Relaxed structures from a DFT study of interstitial Cu at the Zn core of the 30° Shockley partial in ZnSe (F-43m)

They can include metastable forms and reference structures, such as a clean host or a free molecule. Learned potentials proposed many of the starting structures, and made any amorphous part.

The defect in the dipole's cell (CuSe288Zn288, charge +1), relaxed in r2SCAN:
577
Lattice="21.4935 -19.6491 0.9503 20.2659 19.6491 -1.1305 0 0 16.0278" pbc="T T T"
Se 11.008 9.371 -0.535
Zn 27.239 10.275 -0.524
Se 27.238 12.696 -0.485
Se 15.689 6.111 -0.378
Zn 24.938 6.997 -0.409
Se 17.987 9.385 -0.378
Se 24.938 9.426 -0.429
Zn 13.33 10.171 -0.438
Zn 20.297 10.215 -0.376
Se 13.358 12.651 -0.435
Se 20.314 12.665 -0.354
Zn 15.689 13.455 -0.363
Zn 22.63 13.506 -0.386
Zn 22.705 3.701 -0.268
Se 22.66 6.139 -0.349
Zn 17.995 6.928 -0.346
Se 22.666 15.951 -0.318
Zn 18.08 16.757 -0.271
Se 25.232 -0.433 -0.074
Zn 20.604 0.407 -0.083
Zn 13.692 0.389 -0.032
Se 16.165 -3.692 0.147
Se 23.118 -3.686 0.097
Zn 18.448 -2.867 0.086
Zn 25.422 -2.9 0.114
Se 30.21 -3.632 0.236
Se 13.921 -6.965 0.328
Se 27.866 -6.954 0.253
Zn 30.191 -6.156 0.326
Zn 11.546 -2.861 0.288
Zn 9.293 -6.139 0.54
Se 9.273 -3.727 0.614
Zn 32.572 -2.94 0.575
Se 37.233 -3.726 0.659
Zn 4.726 -2.847 0.747
Se 32.801 -0.435 0.847
Se 39.691 -0.43 0.804
Se 4.805 -0.4 0.854
Zn 37.42 0.413 0.853
Zn 9.39 0.278 1.049
Zn 2.542 0.429 0.951
Se 37.58 2.861 1.055
Zn 5.124 3.673 1.192
Zn 33.161 3.819 1.188
Se 33.061 6.216 1.265
Zn 30.791 0.638 1.394
Se 9.816 2.76 1.366
Zn 7.518 6.887 1.4
Se 30.747 3.033 1.453
Se 12.165 6.041 1.536
Zn 28.416 7.053 1.454
Se 28.41 9.465 1.468
Zn 26.085 13.52 1.533
Zn 12.17 3.531 1.59
Se 26.134 6.182 1.59
Zn 14.476 6.879 1.613
Se 14.493 9.358 1.573
Se 21.465 9.4 1.626
Zn 16.81 10.18 1.623
Zn 23.767 10.242 1.582
Se 16.839 12.645 1.64
Se 23.773 12.677 1.608
Cu 28.318 2.051 1.673
Se 16.952 2.849 1.724
Se 23.89 2.853 1.744
Zn 19.24 3.672 1.745
Zn 26.106 3.774 1.662
Se 19.183 6.123 1.664
Zn 21.476 6.957 1.653
Zn 19.162 13.476 1.654
Se 19.211 15.932 1.724
Zn 21.54 16.779 1.699
Se 21.788 -0.421 1.937
Se 28.719 -0.418 1.935
Zn 17.143 0.399 1.917
Zn 24.058 0.409 1.921
Se 14.88 -0.427 1.973
Se 24.251 -16.766 2.105
Zn 19.645 -15.945 2.131
Se 19.631 -3.684 2.099
Zn 14.973 -2.868 2.139
Zn 21.925 -2.876 2.088
Se 19.701 -13.495 2.206
Se 26.659 -13.505 2.224
Zn 22.029 -12.675 2.188
Se 22.041 -10.217 2.211
Zn 17.419 -9.388 2.247
Zn 24.364 -9.418 2.228
Se 17.385 -6.948 2.228
Se 24.352 -6.949 2.194
Zn 26.671 -6.174 2.241
Zn 19.689 -6.134 2.181
Se 26.63 -3.682 2.153
Zn 28.968 -3.047 2.224
Zn 15.132 -12.635 2.288
Se 29.019 -10.267 2.319
Se 15.105 -10.209 2.326
Zn 12.752 -6.13 2.333
Se 12.705 -3.715 2.285
Zn 31.339 -9.461 2.404
Se 31.355 -6.963 2.352
Zn 10.464 -9.375 2.478
Se 10.448 -6.96 2.527
Zn 33.694 -6.199 2.515
Se 33.741 -3.711 2.581
Zn 8.134 -2.82 2.627
Se 5.828 -3.705 2.734
Zn 36.099 -2.912 2.666
Se 36.244 -0.442 2.844
Zn 40.861 0.418 2.817
Se 1.378 -0.413 2.945
Zn 6.015 0.369 2.864
Zn 34.01 0.454 2.882
Se 8.225 -0.462 2.979
Zn 36.487 3.718 3.072
Se 6.262 2.841 3.196
Se 34.147 2.883 3.182
Zn 31.922 7.039 3.296
Zn 8.663 3.499 3.383
Se 8.671 6.03 3.407
Se 29.591 6.253 3.448
Zn 29.569 3.867 3.531
Zn 10.987 6.866 3.517
Se 11.004 9.361 3.469
Zn 27.238 10.274 3.486
Se 27.237 12.694 3.522
Se 13.432 2.798 3.633
Se 15.686 6.103 3.626
Zn 24.938 6.995 3.597
Se 17.986 9.382 3.629
Se 24.937 9.424 3.578
Zn 13.327 10.166 3.568
Zn 20.296 10.213 3.632
Se 13.356 12.647 3.573
Zn 15.687 13.454 3.643
Zn 22.629 13.505 3.621
Se 27.314 2.909 3.733
Zn 15.721 3.638 3.701
Zn 22.704 3.7 3.737
Se 22.659 6.138 3.658
Zn 17.991 6.924 3.66
Se 20.314 12.664 3.653
Se 22.666 15.95 3.691
Zn 18.079 16.757 3.735
Se 20.434 2.853 3.762
Se 11.442 -0.51 3.856
Se 18.325 -0.419 3.938
Se 25.247 -0.43 3.94
Zn 20.6 0.405 3.924
Zn 13.649 0.324 3.979
Zn 27.483 0.433 3.985
Se 20.768 -16.778 4.126
Zn 23.108 -15.95 4.111
Se 23.12 -3.686 4.106
Zn 18.442 -2.866 4.092
Zn 25.423 -2.897 4.147
Se 23.171 -13.49 4.188
Zn 18.57 -12.664 4.217
Zn 25.507 -12.69 4.222
Se 18.568 -10.218 4.245
Se 25.527 -10.219 4.237
Zn 20.884 -9.403 4.215
Se 20.862 -6.949 4.187
Zn 16.213 -6.124 4.233
Zn 23.173 -6.15 4.192
Se 16.156 -3.686 4.151
Se 16.245 -13.493 4.28
Zn 13.948 -9.384 4.338
Zn 27.859 -9.438 4.305
Se 13.916 -6.959 4.331
Se 27.864 -6.949 4.259
Zn 30.192 -6.164 4.344
Se 30.215 -3.645 4.266
Zn 11.563 -2.841 4.327
Se 11.629 -10.195 4.465
Zn 9.288 -6.125 4.551
Se 9.272 -3.72 4.611
Zn 32.576 -2.927 4.582
Se 37.233 -3.727 4.667
Zn 4.725 -2.848 4.758
Se 39.691 -0.43 4.81
Se 4.804 -0.402 4.876
Se 32.778 -0.426 4.856
Zn 37.421 0.412 4.864
Zn 2.541 0.428 4.963
Se 37.581 2.861 5.062
Zn 5.112 3.677 5.184
Zn 33.096 3.805 5.211
Se 33.069 6.213 5.277
Zn 30.759 0.659 5.413
Se 9.897 2.766 5.438
Zn 7.512 6.901 5.376
Se 30.765 3.026 5.47
Se 12.183 6.085 5.542
Zn 28.419 7.05 5.475
Se 28.408 9.463 5.476
Zn 26.092 13.525 5.538
Zn 12.203 3.602 5.587
Se 26.13 6.184 5.598
Zn 14.497 6.898 5.617
Se 14.499 9.371 5.58
Se 21.466 9.4 5.633
Zn 16.816 10.186 5.629
Zn 23.768 10.245 5.589
Se 16.841 12.65 5.647
Se 23.778 12.682 5.615
Se 16.947 2.849 5.728
Se 19.182 6.123 5.671
Zn 21.477 6.956 5.663
Zn 19.163 13.478 5.661
Se 19.21 15.933 5.731
Zn 21.537 16.78 5.706
Zn 10.272 0.279 5.765
Se 23.869 2.846 5.754
Zn 19.236 3.671 5.751
Zn 26.069 3.787 5.807
Se 21.784 -0.424 5.942
Zn 17.144 0.401 5.929
Zn 24.057 0.398 5.934
Se 14.882 -0.43 5.99
Se 28.727 -0.416 5.966
Se 24.244 -16.767 6.112
Zn 19.646 -15.945 6.138
Se 19.628 -3.685 6.103
Zn 21.922 -2.878 6.095
Se 19.702 -13.495 6.213
Se 26.656 -13.502 6.225
Zn 22.03 -12.675 6.196
Se 22.042 -10.217 6.219
Zn 24.365 -9.417 6.237
Se 17.384 -6.948 6.233
Se 24.355 -6.949 6.203
Zn 19.688 -6.135 6.187
Se 26.639 -3.683 6.163
Zn 14.982 -2.868 6.157
Zn 28.958 -2.921 6.22
Zn 15.132 -12.635 6.297
Se 29.017 -10.26 6.317
Se 15.104 -10.208 6.331
Zn 17.418 -9.388 6.254
Zn 26.674 -6.168 6.252
Zn 12.755 -6.145 6.348
Se 12.716 -3.729 6.303
Zn 31.342 -9.465 6.41
Se 31.358 -6.968 6.364
Zn 10.463 -9.38 6.486
Se 10.447 -6.965 6.531
Zn 33.694 -6.196 6.522
Se 33.739 -3.709 6.589
Zn 8.165 -2.853 6.646
Se 5.843 -3.694 6.741
Zn 36.096 -2.911 6.674
Zn 40.856 0.419 6.825
Se 8.213 -0.435 6.905
Se 36.238 -0.441 6.851
Zn 5.982 0.444 6.872
Zn 34.002 0.459 6.888
Se 1.371 -0.412 6.953
Zn 36.486 3.72 7.079
Se 6.274 2.885 7.193
Se 34.155 2.886 7.187
Zn 31.918 7.037 7.3
Zn 8.672 3.618 7.37
Se 8.665 6.1 7.401
Zn 29.562 3.84 7.484
Se 29.594 6.24 7.457
Zn 10.999 6.877 7.532
Se 11.009 9.369 7.48
Zn 27.238 10.275 7.493
Se 27.238 12.696 7.529
Se 13.442 2.828 7.638
Se 15.688 6.11 7.636
Zn 24.942 7 7.613
Se 17.987 9.385 7.636
Se 24.936 9.428 7.586
Zn 13.33 10.172 7.577
Zn 20.297 10.214 7.639
Se 13.358 12.651 7.58
Zn 22.629 13.507 7.627
Se 27.344 2.887 7.69
Zn 15.741 3.648 7.714
Se 22.662 6.135 7.665
Zn 17.995 6.928 7.669
Se 20.314 12.664 7.659
Zn 15.689 13.456 7.651
Se 22.666 15.951 7.695
Zn 18.079 16.757 7.743
Se 20.427 2.852 7.77
Zn 22.698 3.693 7.757
Se 11.451 -0.464 7.936
Se 18.329 -0.421 7.945
Se 25.247 -0.429 7.95
Zn 20.603 0.405 7.932
Zn 27.485 0.454 7.936
Zn 13.691 0.389 7.981
Se 20.768 -16.777 8.133
Zn 23.109 -15.949 8.121
Se 23.118 -3.686 8.112
Zn 18.447 -2.868 8.1
Zn 25.422 -2.894 8.145
Se 23.174 -13.49 8.196
Zn 18.571 -12.663 8.224
Zn 25.512 -12.693 8.231
Se 25.53 -10.222 8.245
Zn 20.884 -9.402 8.222
Se 20.861 -6.948 8.194
Zn 16.216 -6.13 8.24
Zn 23.172 -6.148 8.197
Se 16.163 -3.693 8.161
Se 16.248 -13.491 8.287
Se 18.568 -10.217 8.252
Zn 13.948 -9.39 8.347
Zn 27.863 -9.446 8.315
Se 13.92 -6.966 8.342
Se 27.866 -6.956 8.267
Zn 30.187 -6.149 8.345
Se 30.207 -3.637 8.256
Zn 11.546 -2.862 8.302
Se 11.628 -10.196 8.473
Zn 9.293 -6.139 8.554
Se 9.273 -3.728 8.627
Zn 32.561 -2.925 8.588
Se 37.233 -3.726 8.674
Zn 4.726 -2.847 8.761
Se 39.69 -0.43 8.818
Se 4.806 -0.4 8.868
Se 32.769 -0.423 8.863
Zn 37.418 0.413 8.868
Zn 2.542 0.429 8.965
Zn 9.39 0.278 9.063
Se 37.584 2.861 9.068
Zn 5.124 3.673 9.206
Zn 33.091 3.8 9.211
Se 33.07 6.212 9.28
Zn 30.749 0.667 9.415
Se 9.816 2.76 9.38
Zn 7.519 6.888 9.414
Se 30.758 3.033 9.463
Zn 28.409 7.047 9.47
Se 28.409 9.462 9.482
Zn 26.085 13.521 9.547
Zn 12.17 3.531 9.604
Se 12.165 6.041 9.551
Se 26.13 6.167 9.602
Zn 14.476 6.879 9.627
Se 14.493 9.357 9.587
Se 21.465 9.399 9.64
Zn 16.811 10.18 9.637
Zn 23.765 10.245 9.595
Se 23.773 12.68 9.622
Se 16.949 2.848 9.739
Zn 26.149 3.738 9.676
Se 19.183 6.123 9.678
Zn 21.479 6.954 9.666
Se 16.84 12.645 9.654
Zn 19.162 13.476 9.668
Se 19.211 15.932 9.738
Zn 21.541 16.779 9.713
Se 23.896 2.859 9.758
Zn 19.236 3.672 9.76
Se 21.785 -0.422 9.95
Zn 17.142 0.398 9.93
Zn 24.054 0.414 9.93
Se 14.879 -0.427 9.986
Se 28.715 -0.413 9.952
Se 24.251 -16.766 10.119
Zn 19.646 -15.945 10.145
Se 19.629 -3.684 10.113
Zn 21.924 -2.875 10.101
Se 19.703 -13.494 10.22
Se 26.659 -13.505 10.238
Zn 22.03 -12.674 10.202
Se 22.042 -10.216 10.225
Zn 24.365 -9.415 10.242
Se 17.385 -6.948 10.242
Se 24.355 -6.948 10.208
Zn 19.689 -6.134 10.195
Se 26.641 -3.681 10.165
Zn 14.972 -2.869 10.153
Zn 28.962 -2.911 10.213
Zn 15.131 -12.637 10.303
Se 29.019 -10.267 10.332
Se 15.106 -10.209 10.34
Zn 17.419 -9.387 10.261
Zn 26.674 -6.164 10.254
Zn 12.752 -6.131 10.347
Se 12.704 -3.715 10.299
Zn 31.338 -9.458 10.418
Se 31.356 -6.963 10.366
Zn 10.463 -9.376 10.492
Se 10.447 -6.96 10.541
Zn 33.692 -6.193 10.528
Se 33.737 -3.707 10.592
Zn 8.134 -2.82 10.641
Se 5.828 -3.704 10.748
Zn 36.093 -2.91 10.679
Zn 40.862 0.418 10.83
Se 36.236 -0.44 10.856
Zn 6.016 0.369 10.878
Zn 33.999 0.459 10.884
Se 8.225 -0.462 10.993
Se 1.378 -0.413 10.959
Zn 36.486 3.719 11.083
Se 6.262 2.842 11.21
Se 34.156 2.886 11.19
Zn 31.919 7.038 11.298
Zn 8.663 3.499 11.396
Se 8.671 6.03 11.421
Zn 29.562 3.843 11.472
Se 29.595 6.243 11.456
Zn 10.986 6.866 11.531
Se 11.004 9.361 11.483
Zn 27.239 10.276 11.496
Se 27.238 12.696 11.535
Se 13.432 2.798 11.647
Se 15.686 6.103 11.64
Zn 24.943 7.002 11.598
Se 17.986 9.382 11.643
Se 24.936 9.43 11.59
Zn 13.327 10.167 11.581
Zn 20.297 10.213 11.645
Se 13.356 12.648 11.584
Zn 22.629 13.506 11.635
Se 27.344 2.887 11.674
Zn 15.72 3.638 11.716
Zn 22.701 3.695 11.743
Se 22.663 6.137 11.672
Zn 17.992 6.924 11.674
Se 20.314 12.664 11.667
Zn 15.687 13.454 11.656
Se 22.666 15.95 11.705
Zn 18.078 16.757 11.748
Se 20.43 2.853 11.775
Se 11.442 -0.509 11.87
Se 25.247 -0.429 11.949
Zn 20.597 0.405 11.934
Zn 27.484 0.456 11.916
Se 18.323 -0.419 11.952
Zn 13.65 0.325 11.994
Se 20.77 -16.778 12.14
Zn 23.109 -15.95 12.125
Se 23.119 -3.686 12.118
Zn 18.442 -2.867 12.106
Zn 25.423 -2.894 12.142
Se 23.172 -13.49 12.203
Zn 18.572 -12.663 12.231
Zn 25.507 -12.69 12.235
Zn 20.885 -9.403 12.229
Se 20.863 -6.949 12.201
Zn 16.213 -6.124 12.246
Zn 23.173 -6.149 12.203
Se 16.155 -3.686 12.165
Se 16.249 -13.492 12.294
Se 18.569 -10.217 12.259
Se 25.528 -10.219 12.251
Zn 27.859 -9.436 12.318
Se 13.916 -6.959 12.345
Se 27.865 -6.949 12.271
Zn 30.188 -6.148 12.348
Se 30.207 -3.635 12.258
Zn 11.563 -2.841 12.341
Zn 13.947 -9.384 12.351
Se 11.629 -10.195 12.478
Zn 9.289 -6.124 12.564
Se 9.272 -3.719 12.625
Zn 32.561 -2.929 12.593
Se 37.232 -3.727 12.678
Zn 4.725 -2.848 12.772
Se 39.691 -0.43 12.822
Se 4.805 -0.401 12.891
Se 32.775 -0.426 12.868
Zn 37.42 0.412 12.87
Zn 2.542 0.428 12.977
Se 37.584 2.861 13.074
Zn 5.112 3.678 13.198
Zn 33.098 3.806 13.207
Se 33.07 6.215 13.284
Zn 30.757 0.666 13.416
Zn 7.512 6.902 13.39
Se 9.897 2.767 13.452
Se 30.765 3.03 13.453
Zn 26.072 3.793 13.548
Zn 28.424 7.052 13.467
Se 28.409 9.465 13.488
Zn 12.203 3.602 13.602
Se 12.183 6.085 13.556
Se 26.131 6.195 13.607
Zn 14.497 6.898 13.631
Se 14.499 9.371 13.593
Se 21.466 9.401 13.647
Zn 16.816 10.187 13.643
Zn 23.769 10.245 13.602
Se 23.779 12.683 13.629
Zn 26.092 13.526 13.552
Se 16.948 2.85 13.743
Se 19.182 6.124 13.685
Zn 21.477 6.957 13.67
Se 16.841 12.65 13.66
Zn 19.163 13.478 13.675
Se 19.209 15.934 13.744
Zn 21.537 16.78 13.72
Zn 10.272 0.279 13.779
Se 23.879 2.852 13.764
Zn 19.237 3.672 13.765
Se 28.722 -0.423 13.936
Zn 17.144 0.402 13.943
Zn 24.051 0.403 13.923
Se 14.882 -0.43 14.004
Se 21.781 -0.422 13.954
Se 24.245 -16.766 14.126
Se 19.628 -3.684 14.117
Zn 21.923 -2.877 14.105
Zn 19.648 -15.945 14.151
Se 19.703 -13.494 14.227
Se 26.656 -13.502 14.239
Zn 22.031 -12.675 14.21
Se 22.042 -10.217 14.233
Se 17.385 -6.947 14.246
Se 24.355 -6.949 14.216
Zn 19.689 -6.134 14.2
Se 26.639 -3.685 14.169
Zn 14.982 -2.868 14.171
Zn 28.958 -2.925 14.215
Zn 15.133 -12.634 14.307
Se 29.017 -10.258 14.33
Se 15.105 -10.207 14.344
Zn 17.419 -9.387 14.266
Zn 24.365 -9.417 14.25
Zn 26.674 -6.169 14.262
Se 12.717 -3.728 14.317
Zn 31.341 -9.461 14.422
Se 31.357 -6.963 14.37
Zn 12.755 -6.144 14.361
Zn 10.464 -9.378 14.497
Se 10.448 -6.963 14.544
Zn 33.694 -6.197 14.534
Se 33.738 -3.709 14.597
Zn 8.165 -2.852 14.66
Zn 36.096 -2.912 14.686
Se 5.844 -3.694 14.756
Zn 40.856 0.419 14.837
Se 8.214 -0.435 14.919
Se 36.243 -0.442 14.862
Zn 5.982 0.444 14.887
Zn 34.008 0.454 14.882
Se 1.371 -0.412 14.967
Zn 36.491 3.72 15.088
Se 6.274 2.885 15.207
Se 34.154 2.883 15.189
Zn 31.922 7.042 15.299
Zn 8.672 3.618 15.384
Zn 29.578 3.861 15.435
Se 8.665 6.101 15.415
Se 29.594 6.253 15.466
Zn 10.999 6.878 15.546
Se 27.321 2.917 15.641
Se 13.443 2.829 15.652
Zn 15.741 3.649 15.729
Zn 27.456 0.428 15.842
Se 20.435 2.854 15.783
Se 11.451 -0.463 15.95
Se 18.332 -0.419 15.96
Se 20.768 -16.777 16.148
Zn 23.109 -15.949 16.135
Se 23.174 -13.49 16.211
Zn 18.571 -12.663 16.238
Zn 25.512 -12.693 16.245
Zn 20.884 -9.403 16.235
Se 20.861 -6.948 16.208
Zn 23.171 -6.15 16.209
Se 16.246 -13.491 16.3
Se 18.567 -10.217 16.266
Se 25.53 -10.222 16.259
Zn 27.863 -9.447 16.329
Zn 16.217 -6.129 16.253
Zn 13.95 -9.388 16.359
Se 11.629 -10.193 16.486
